V4W (R-3m), at 12 GPa; DFT-PBEsol; cell volume per atom: 12.8 A^3/atom
tetragonal TiTaC (I41md); r2SCAN+SOC; cell volume per atom: 13.4 A^3/atom
tetragonal ZnGa2SnN4 (I-4); PET-OMAD-S (machine-learned potential); cell volume per atom: 12.3 A^3/atom
hexagonal HfNiP (P-6m2), -1.2% biaxial strain in the (0001) plane; DFT-HSE06; cell volume per atom: 14.1 A^3/atom
GaIn4P2As3 (Imm2), +3% biaxial strain in the (001) plane; SevenNet-l3i5+D3(BJ) (machine-learned potential); cell volume per atom: 26.9 A^3/atom
tetragonal CaZrPt2 (P4/mmm); MS0; cell volume per atom: 20.2 A^3/atom
MgSc3Ru2 (P4/mmm); DFT-r2SCAN; cell volume per atom: 18.9 A^3/atom
monoclinic KCP (Cc); TM; cell volume per atom: 28.2 A^3/atom